formula; space group; system; functional; remark; E_f [eV]
ScTiN2; Pmmn; v_{Ti}[0], 32-site supercell, all Δμ = 0 relative to the elemental phases; PET-OMat-S (machine-learned potential); -; 4.4
CoNiSi4; R-3m; Si_{Co}[0], 24-site supercell, all Δμ = 0 relative to the elemental phases; r²SCAN; -; 3.9
Na4CaCS; P-6m2; v_{Ca}[0], 28-site supercell, all Δμ = 0 relative to the elemental phases; DFT-LDA; doubtful: it includes the strain energy of another functional's geometry; 1.1
ordered Hf0.5Zr0.25Ti0.25O2; I-42m; O_{i}[0], 24-site supercell, all Δμ = 0 relative to the elemental phases; r²SCAN; -; 1.9
In2NAs; R3m; v_{As}[0], 28-site supercell, all Δμ = 0 relative to the elemental phases; GGA-PBE; -; 0.0
CdSnSeTe; R3m; Se_{i}[0], 28-site supercell, all Δμ = 0 relative to the elemental phases; MACE-MPA-0 (machine-learned potential); -; 1.0
Al2B3N5; Cm; v_{Al}[0] (site 2 of 2), 30-site supercell, all Δμ = 0 relative to the elemental phases; PET-OMat-S (machine-learned potential); -; 6.8
tetragonal NaBH4; P42/nmc; v_{H}[0], 24-site supercell, all Δμ = 0 relative to the elemental phases; SevenNet-l3i5 (machine-learned potential); -; 1.4